Computed values

DFT-HSE06 run on O vacancy with 2 added H atoms near the amorphous HfO2/amorphous SiO2 interface, at a depth of 5.5 Å in amorphous HfO2 from interface 1 (remark: one site in one model; not checked against measurements) finished: binding energy (positive if bound) relative to 2 separate atoms of interstitial H 3.8 Å into the amorphous HfO2, Fermi level at the CBM of amorphous HfO2 = -0.64 eV